{"compound": "Cs4CuO2RbSe", "space_group": "P4/mmm", "method": "DFT-PBEsol", "remark": "doubtful", "direction-averaged optical dielectric constant": 3.686, "directionally averaged long-wavelength refractive index": 1.920}
{"compound": "CdGaInSe2Te2", "space_group": "C2", "system": "pressure: 3 GPa", "method": "DFT-PBEsol", "remark": "doubtful", "direction-averaged optical dielectric constant": 9.777, "directionally averaged long-wavelength refractive index": 3.127}
{"compound": "Cd2SeTe", "space_group": "P-4m2", "method": "DFT-r2SCAN", "remark": "doubtful", "direction-averaged optical dielectric constant": 7.162, "directionally averaged long-wavelength refractive index": 2.676}
{"compound": "Br4ClCs2ITi", "space_group": "I4mm", "method": "r2SCAN+D3(BJ)-ATM", "direction-averaged optical dielectric constant": 3.809, "directionally averaged long-wavelength refractive index": 1.952}
{"compound": "Br2ClInMg", "space_group": "P4/mmm", "method": "DFT-r2SCAN", "direction-averaged optical dielectric constant": 4.124, "directionally averaged long-wavelength refractive index": 2.031, "Δn (ne − no)": 0.024}
{"compound": "Ca2MgAsClI2", "space_group": "Pm", "method": "PBEsol+U", "remark": "doubtful", "direction-averaged optical dielectric constant": 4.217, "directionally averaged long-wavelength refractive index": 2.054}
{"compound": "Br5ClI2Pt2", "space_group": "Cm", "method": "r2SCAN+D3(BJ)", "remark": "doubtful", "direction-averaged optical dielectric constant": 10.10, "directionally averaged long-wavelength refractive index": 3.179}
{"compound": "Au4Fr4SSe3", "space_group": "Imm2", "system": "pressure: 4.5 GPa", "method": "DFT-r2SCAN", "direction-averaged optical dielectric constant": 5.131, "directionally averaged long-wavelength refractive index": 2.265}
{"compound": "LaO6PtSb", "space_group": "P312", "system": "biaxial ε∥ = +1.6%, (0001) plane", "method": "r2SCAN+D3(BJ)-ATM", "direction-averaged optical dielectric constant": 4.607, "directionally averaged long-wavelength refractive index": 2.147, "Δn (ne − no)": -0.254}
{"compound": "Br3ClCs2InK", "space_group": "Pm", "method": "DFT-PBEsol", "direction-averaged optical dielectric constant": 3.191, "directionally averaged long-wavelength refractive index": 1.786}
{"compound": "Br2Cl2CsMgRb", "space_group": "I4mm", "method": "BLYP", "direction-averaged optical dielectric constant": 2.788, "directionally averaged long-wavelength refractive index": 1.670, "Δn (ne − no)": -0.002}
{"compound": "AtBa2ClH2", "space_group": "P4mm", "method": "DFT-PBEsol", "direction-averaged optical dielectric constant": 4.283, "directionally averaged long-wavelength refractive index": 2.070, "Δn (ne − no)": -0.038}
{"compound": "ClF6Li", "space_group": "R-3", "method": "DFT-PBEsol", "direction-averaged optical dielectric constant": 2.059, "directionally averaged long-wavelength refractive index": 1.435, "Δn (ne − no)": 0.082}
{"compound": "BrClLi2", "space_group": "P-4m2", "system": "pressure: 2 GPa", "method": "DFT (LDA)", "direction-averaged optical dielectric constant": 2.803, "directionally averaged long-wavelength refractive index": 1.674, "Δn (ne − no)": -0.002}
{"compound": "CaCdCl2H2O2", "space_group": "P3m1", "method": "DFT (LDA)", "direction-averaged optical dielectric constant": 3.373, "directionally averaged long-wavelength refractive index": 1.837, "Δn (ne − no)": -0.058, "lowest zone-center optical phonon frequency (negative if imaginary) [cm^-1]": 55.91}
{"compound": "K2ZnPbO4", "space_group": "P2/m", "method": "EV93", "direction-averaged optical dielectric constant": 3.988, "directionally averaged long-wavelength refractive index": 1.997}